First-principles data

| Compound | Symmetry | Case | Theory | Remark | Result |
|---|---|---|---|---|---|
| Ca5Ag | C2/m | - | vdW-DF2 | doubtful: it includes the strain energy of another functional's geometry | E_form -0.13 eV atom⁻¹ |
| SrCu2Sn | R-3m | - | PET-MAD-S 1.6 (machine-learned potential) | without LO-TO splitting | highest optical phonon frequency at Γ 201 cm⁻¹ |
| MgSnIn4S8 | R3m | - | r2SCAN+rVV10 | - | density of electronic states g(E) within roughly 0.4 eV on either side of the Fermi level 0.161 states/eV per atom |
| Ba2Nb5O9 | P4/mmm | calcium substitutional on barium, substitution level 1/4 | r2SCAN+SOC | doubtful: it includes the strain energy of another functional's geometry | energy of substitution 0.93 eV |
| KTl | - | (11-20) slab, ~11 Å thick | HISS+SOC | - | EA 2.43 eV |
| Zr3SiS8 | P-3m1 | - | rVV10 | - | density of electronic states g(E) within roughly 0.4 eV on either side of the Fermi level 0.198 states/eV per atom; shear modulus (VRH average) 21.59 GPa; Hill-averaged Young's modulus 54.99 GPa; elastic modulus C11 131.1 GPa; elastic modulus C12 32.63 GPa; elastic modulus C13 14.86 GPa |
| Mn5CoNi4 | P4/m | - | PET-OMat-S (machine-learned potential) | - | volume per atom 12.2 Å3/atom |
| (11-20) PdZnF6 surface | R-3 | t_film = 12.5 Å | TASK | - | IP 8.89 eV |
| (001) Ti3Nb2C2N3 surface | I4/mmm | t_film = 10.8 Å | r2SCAN | doubtful | electron work function 3.90 eV |
| ZrCoZn4 | Pmma | copper substitutional on cobalt, with 12.5% copper | HSE06 | - | density of electronic states g(E) within roughly 0.4 eV on either side of the Fermi level 0.349 states/eV per atom |
| Mg2Pd3Sn2 | R3m | cadmium substitutional on palladium (site 2 of 3), substitution level 1/12 | optB86b-vdW | doubtful: it includes the strain energy of another functional's geometry | energy of substitution 1.86 eV |
| Pb7Se4Te3 | Cm | iodine substitutional on selenium (site 2 of 4), substitution level 1/12 | HSE06 | - | computed max. energy gap near E_F 0.798 eV; computed HOMO-LUMO energy gap ΔE_HL 0.000 eV |
| (10-10) delafossite CuGaO2 surface | R-3m | t_film = 6.9 Å | LDA+U | doubtful: it includes the strain energy of another functional's geometry | γ_surf 2.14 J/m2 |
| AlSCl | P3m1 | sheet, 2 layers | rev-vdW-DF2 | doubtful | EA 5.76 eV |
| chalcopyrite CuGaSe2 | - | platinum substitutional on copper, with 10% platinum | PBEsol | - | computed HOMO-LUMO energy gap ΔE_HL 0.000 eV |
| Ga2Te5 | C2/m | neutral vacancy on the tellurium sublattice (4-fold site), 35-atom supercell, Te-rich conditions | rVV10 | - | formation energy 1.40 eV |
| (110) NbMo surface | Fd-3m | t_film = 9.0 Å | PBEsol | doubtful | density of electronic states g(E) within roughly 0.2 eV on either side of the Fermi level 0.924 states/eV per atom |
| (10-10) WMoC surface | P-3m1 | t_film = 10.5 Å | PBEsol | - | γ_surf 3.39 J/m2 |
| Ir5RhAl6 | Cmmm | - | PBEsol | - | density of electronic states g(E) within roughly 0.4 eV on either side of the Fermi level 0.316 states/eV per atom |
| PtCu3Al4 | Im-3m | - | PET-OMat-S (machine-learned potential) | - | E_form -0.39 eV atom⁻¹ |
| Cd4HgS3Se2 | R3m | - | PBEsol | - | lowest zone-centre optic mode frequency (negative when imaginary) 21.09 cm⁻¹ |
| D019 Mn3Ga | P63/mmc | Co substituting for Ga, 1 in 6 | HSE03 | not the ground state | density of electronic states g(E) within roughly 0.4 eV on either side of the Fermi level 0.432 states/eV per atom; spin polarization near the Fermi level -36.51 %; net spin magnetic moment per cell 73.71 μ_B; maximum spin magnetic moment on a single atom 4.108 μ_B |
| Pt4Pd3Ni | C2/m | neutral Pd-on-Pt antisite (next to 1 Ni, 7 Pd and 4 Pt), 32-atom cell | r2SCAN | - | density of electronic states g(E) within roughly 0.4 eV on either side of the Fermi level 1.198 states/eV per atom; spin polarization near the Fermi level -21.47 %; net spin magnetic moment per cell 11.6 μ_B; maximum spin magnetic moment on a single atom 1.188 μ_B |
| V6Cr7 | R-3m | molybdenum substitutional on vanadium (15-fold site), substitution level 1/24 | PBEsol | - | density of electronic states g(E) within roughly 0.4 eV on either side of the Fermi level 1.071 states/eV per atom |